r2SCAN+rVV10 run on LaF3 (0001) surface, ligand transfer F* + AlH(CH3)2 → H* + AlF(CH3)2, which hands H to a top La atom (originally bonded to 9 F), 1.33 nm² slab cell (remark: other bonds change too; the saddle may be that of another motion) finished: ΔZPE of activation from the adsorbed state = 0.02 eV, ZPVE correction to the saddle-point energy relative to isolated reactants = 0.09 eV
r2SCAN+rVV10 run on hydroxylated monoclinic-phase ZrO2(-111) at 2.3 terminal OH, 2.3 bridging OH and 2.3 H2O per nm², reaction O-H* + WF6 → O-WF5* + HF (first ligand exchange), A_cell = 1.33 nm² (remark: the saddle covers only a later part of the step) finished: ΔZPE (adsorbed reactants → transition state) = -0.10 eV, change in zero-point energy from the separated reactants to the transition state = 0.00 eV
r2SCAN+rVV10 run on (2×2) reconstruction of clean InAs(111)B, reaction PH3(g) → PH2* + H* (dissociative adsorption) at two atoms of one trimer (bare As and bare As), in-plane supercell area 1.92 nm² finished: zero-point vibrational energy (ZPVE) correction to the barrier height, measured from the adsorbed state = -0.09 eV, ΔE_ZPE of the TS with respect to the separated reactants = -0.05 eV, change in the pre-reaction adsorption energy on including ZPE = 0.04 eV
r2SCAN+rVV10 run on otherwise clean GaAs(110) under −3.0% in-plane strain, reaction CH3* + H* → CH4(g) (recombinative desorption) at two bonded surface atoms (Ga-CH3 and As-H), in-plane supercell area 1.27 nm² finished: zero-point correction to the activation barrier = -0.07 eV, ZPE contribution to the reaction energy, taken to the separated products = 0.03 eV
r2SCAN+rVV10 run on α-cristobalite SiO2(101) with 4.9 Q3 silanols (single Si-OH) per nm², reaction O-AlEt2* + O3 → O-AlEt(OOOEt)* (oxidant's insertion; following O-H* + AlEt3 → O-AlEt2* + C2H6; the grafted Al is bonded to one O and one OH of the surface), in-plane supercell area 1.63 nm² (remark: an electron probably moves on adsorption; its electronic state is in doubt; the surface has already gained unpaired spins) finished: zero-point vibrational energy (ZPVE) correction to the barrier height, measured from the adsorbed state = 0.00 eV
r2SCAN+rVV10 run on Cl-terminated Ge(001)-(2×1), reaction SiH2(g) + Cl* → SiH2Cl* (insertion in a surface bond) at a surface Sn atom next to Ge, in-plane supercell area 2.56 nm² finished: zero-point vibrational energy (ZPVE) correction to the barrier height, measured from the adsorbed state = 0.00 eV
r2SCAN+rVV10 run on OH- and H-passivated Si(100)-2×1 with one of each per dimer, lined up on opposite sides of the dimer row, reaction O-H* + O-SiH3* → (O)2SiH2* + H2 (later ligand exchange; following O-H* + SiH3(NiPr2) → O-SiH3* + HNiPr2; the grafted Si is bonded to one O of the surface), A_cell = 1.18 nm² finished: zero-point correction to the activation barrier = -0.08 eV
r2SCAN+rVV10 run on bare In0.5Ga0.5As(110), etch step *Ga + *AsH2 + HF(g) → *Ga-F + AsH3(g) (HF turning AsH2 into AsH3, with its F going to Ga; once the site has reacted with 2 HF), 1.46 nm² cell (remark: the alloy is an ordered stand-in; the saddle covers only a later part of the step) finished: ZPE correction to E_a (adsorbed state → TS) = -0.13 eV, ΔE_ZPE of the transition state vs. separated reactants = -0.05 eV
r2SCAN+rVV10 run on (0001)-oriented beta-Si3N4 with surface concentrations of 6.0 NH2/nm2 and 6.0 NH/nm2, reaction N-H* + BMe3 → N-BMe2* + CH4 (first ligand exchange), A_cell = 1.50 nm² finished: ΔZPE (adsorbed reactants → transition state) = -0.10 eV, change in zero-point energy from the separated reactants to the transition state = 0.01 eV, vibrational zero-point contribution to the adsorption energy ΔE_ads in the pre-reaction complex = 0.11 eV, change in zero-point energy from isolated reactants to isolated products = 0.03 eV
r2SCAN+rVV10 run on Ge(110), with one F on each top Ge atom, etch step (*Ge)(*GeF)GeF2 + H2O(g) → (*Ge)GeF2(OH) + *GeHF (H2O breaking the Ge-Ge chain bond; once the site has reacted with 1 F2), 1.36 nm² cell finished: ZPE correction to E_a (adsorbed state → TS) = -0.15 eV, ΔE_ZPE of the transition state vs. separated reactants = -0.04 eV, ZPE(adsorbed reactant state) − ZPE(separated reactants) = 0.12 eV, zero-point term in the energy of reaction, referenced to the separated reactants = 0.03 eV
r2SCAN+rVV10 run on clean (-111) facet of monoclinic HfO2, reaction Ta(NMe2)5 → Ta(NMe2)4* + NMe2* (dissociative adsorption), in-plane supercell area 1.31 nm² finished: zero-point vibrational energy (ZPVE) correction to the barrier height, measured from the adsorbed state = -0.03 eV, ΔE_ZPE of the TS with respect to the separated reactants = -0.04 eV, change in the pre-reaction adsorption energy on including ZPE = -0.01 eV, change in the product's energy relative to the separated reactants on including ZPE = -0.02 eV
r2SCAN+rVV10 run on otherwise adsorbate-free InSb(110) surface, reaction AsH2C(CH3)3(g) + CH3* → AsHC(CH3)3* + CH4(g) (exchange with a surface group; the molecule's H atom bonds to the surface group's C atom, and the rest of the molecule stays on the surface) at a surface In atom, H on an adjacent Sb, 1.80 nm² surface cell finished: zero-point vibrational energy (ZPVE) correction to the barrier height, measured from the adsorbed state = -0.08 eV, ΔE_ZPE of the TS with respect to the separated reactants = -0.07 eV, change in the pre-reaction adsorption energy on including ZPE = 0.01 eV, zero-point vibrational energy (ZPVE) correction to the reaction energy between separated reactants and separated products = 0.04 eV
r2SCAN+rVV10 run on CaF2(111), ligand transfer F* + HCl → Cl* + HF, which hands Cl to a top Ca atom (originally bonded to 7 F), 1.52 nm² cell finished: ΔZPE of activation from the adsorbed state = 0.03 eV, ZPVE correction to the saddle-point energy relative to isolated reactants = 0.08 eV, ZPE contribution to the adsorption energy of the unreacted adsorbed state = 0.04 eV, zero-point vibrational energy correction to the overall reaction energy, separated reactants to separated products = 0.06 eV
r2SCAN+rVV10 run on β-ZrF4(100) with one added ZrF4 unit, ligand transfer F* + NbCl5 → Cl* + NbFCl4, which hands Cl to the added Zr atom (originally bonded to 6 F), 1.54 nm² slab cell finished: ΔZPE of activation from the adsorbed state = -0.01 eV, ZPVE correction to the saddle-point energy relative to isolated reactants = 0.03 eV, ZPE contribution to the adsorption energy of the unreacted adsorbed state = 0.04 eV, zero-point vibrational energy correction to the overall reaction energy, separated reactants to separated products = 0.00 eV
r2SCAN+rVV10 run on unpassivated Co(0001) surface, reaction Ni(CO)4 → Ni(CO)3* + CO* (dissociative adsorption), in-plane supercell area 0.84 nm² finished: zero-point vibrational energy (ZPVE) correction to the barrier height, measured from the adsorbed state = 0.00 eV, ΔE_ZPE of the TS with respect to the separated reactants = -0.05 eV, change in the pre-reaction adsorption energy on including ZPE = -0.04 eV, change in the product's energy relative to the separated reactants on including ZPE = -0.03 eV
r2SCAN+rVV10 run on bare (110) surface of rutile SnO2, ligand transfer O* + PF5 → O-PF4* + F*, which hands F to a top Sn atom (originally bonded to 5 O), 1.29 nm² slab cell (remark: sensitive to the slab's thickness; the saddle may be that of another motion) finished: ΔZPE of activation from the adsorbed state = -0.01 eV, ZPVE correction to the saddle-point energy relative to isolated reactants = 0.03 eV
r2SCAN+rVV10 run on hydroxylated β-Ga2O3(010), with 5.8 terminal OH and 5.8 bridging OH per nm², reaction O-GaMe2* + O → O-GaOMe* + Me (ligand's substitution by a radical; following O-H* + GaMe3 → O-GaMe2* + CH4; the grafted Ga is bonded to one O and one OH of the surface), 1.37 nm² cell finished: zero-point vibrational energy (ZPVE) correction to the barrier height, measured from the adsorbed state = -0.02 eV, ΔE_ZPE of the TS with respect to the separated reactants = 0.00 eV, change in the pre-reaction adsorption energy on including ZPE = 0.03 eV, zero-point vibrational energy (ZPVE) correction to the reaction energy between separated reactants and separated products = -0.11 eV
r2SCAN+rVV10 run on Si0.5Ge0.5(100)-(2×1), with one Cl on each dimer atom, etch step (*Si)GeCl3 + *Si-Cl → *Si-*Si + GeCl4(g), where the two that stay were already bonded before the step (GeCl4 leaving, with a neighbour's Cl; once the site has reacted with 2 HCl), at the Ge that starts bonded to Cl at 2.15, Cl at 2.15, Cl at 2.15 and Si at 2.43 Å, whose 2.43 Å bond breaks, 1.22 nm² cell (remark: includes the strain of a crowded layer; one random arrangement of the alloy) finished: zero-point correction to the activation barrier = -0.05 eV
r2SCAN+rVV10 run on otherwise H-covered 4H-SiC(0001) with bilayer steps, reaction SiH2Cl2(g) → SiHCl2* + H* (dissociative adsorption) at two neighbouring atoms of a step's edge (bare C and bare C), 2.62 nm² cell (remark: the saddle covers only part of the step) finished: zero-point vibrational energy (ZPVE) correction to the barrier height, measured from the adsorbed state = -0.09 eV, ΔE_ZPE of the TS with respect to the separated reactants = -0.09 eV
r2SCAN+rVV10 run on OH-functionalized amorphous InGaZnO4 (6.9 groups/nm²), reaction O-SiMe2(NMe2)* + H2O → O-SiMe2(OH)* + HNMe2 (co-reactant's ligand exchange; following O-H* + SiMe2(NMe2)2 → O-SiMe2(NMe2)* + HNMe2; the grafted Si is bonded to one O of the surface), A_cell = 1.16 nm² (remark: one patch of a glass that a learned potential made) finished: zero-point correction to the activation barrier (from an intermediate) = -0.06 eV, change in zero-point energy from the separated reactants to the transition state = 0.09 eV, vibrational zero-point contribution to the adsorption energy ΔE_ads in the pre-reaction complex = 0.11 eV, change in zero-point energy from isolated reactants to isolated products = 0.16 eV